Q: What does r2SCAN+D3(BJ) give for an ultrathin sheet of silicon ditelluride [P21/c] (2 monolayers)?
A: The electron affinity is 3.90 eV.

Task: estimate the HSE06 result for Mo substituting for Nb (next to 2 Au and 12 Nb) in Nb3Au2 [I4/mmm] (1 in 15).
Answer: density of states within about 0.4 eV of the Fermi energy 0.475 states/eV per atom

Task: estimate the PET-OMat-S (machine-learned potential) result for VNi4Al [C2/m].
Answer: V/N 11.5 Å³ per atom

Q: What does mBEEF give for a (010) surface slab of Mg2CuNiGe2 (approximately 12 Å in thickness, {001}-oriented with respect to the parent tetragonal axes)?
A: The workfunction is 3.78 eV.

Q: What does MACE-MPA-0 (machine-learned potential) give for MgLaAu2Zn2 [P-3m1]?
A: The K_0 is 68 GPa.

Task: estimate the vdW-DF result for W substituting for Ti (site 1 of 3) in NbTi5C6 [P-3m1] (1 in 20) (remark: doubtful: it includes the strain energy of another functional's geometry).
Answer: substitution energy 1.24 eV

Q: What does GGA-PBEsol give for Sr2MgSb2 [Cmc21] (remark: doubtful)?
A: The average high-frequency dielectric constant is 10.23 and the n_avg (long-wavelength limit, mean over directions) is 3.199.

Task: estimate the HSE06 result for HfNb4C3 [P63/mmc].
Answer: E_form -0.60 eV atom⁻¹

Q: What does HSE06 give for the (010) surface of MgCd2Zn2S5 [Imm2] (7.9 Å film)?
A: The electron affinity is 3.60 eV.

Task: estimate the GGA-PBEsol result for a Zn_Pd center (next to 6 Ga and 3 U) in UPdGa [P-62m] (16.7% Zn-doped).
Answer: length of lattice vector a 6.808 Å, c 4.165 Å, average of the 9 shortest interatomic distances from the doping site 2.756 Å and ΔV_atom/V_atom 0.652 %

Task: estimate the GGA-PBEsol result for VFeP [Pnma].
Answer: density of states within about 0.4 eV of the Fermi energy 0.824 states/eV per atom

Task: estimate the HSE06 result for the (110) surface plane of ordered PbS0.2Te0.8 [C2/m] (8.5 Å thick film).
Answer: calculated band gap 1.40 eV

Task: estimate the HSE06 result for the (11-20) surface of Ra2AsI [R-3m] (9.8 Å film).
Answer: calculated smallest direct gap 1.353 eV

Task: estimate the HSE06 result for the (100) surface plane of BaRhIrSn2 [I-4m2] (6.7 Å thick film) (remark: doubtful).
Answer: density of states within about 0.2 eV of the Fermi energy 0.364 states/eV per atom

Task: estimate the GGA-PBEsol result for a neutral Vac_V center in Ti3VC2N2 [P4/mmm] (32-atom supercell).
Answer: density of states within about 0.4 eV of the Fermi energy 0.375 states/eV per atom

Q: What does HSE06 give for the (010) surface plane of MgSnPAs [Cc] (12.7 Å thick film)?
A: The nearest-neighbor distance averaged over all atoms is 2.518 Å, the film thickness measured between the outermost atomic centers is 11.20 Å and the shortest interatomic distance d_min is 2.383 Å.